First-principles data

Task: estimate the PBEsol result for ZnIn$_2$Se$_2$S$_2$ in Cmm2.
Answer: volume per atom 25.0 Å^3/atom

Task: estimate the r2SCAN result for NaLi$_2$Nb$_3$Rh$_3$In$_3$ in Imm2.
Answer: volume per atom 16.2 Å^3/atom

Q: What does PET-OMat-S (machine-learned potential) give for Pd$_8$InAl$_2$ in C2/m?
A: The volume per atom is 15.5 Å^3/atom.

Task: estimate the r2SCAN result for Zr$_2$Ti$_2$Fe$_2$As$_3$ in Amm2.
Answer: volume per atom 15.3 Å^3/atom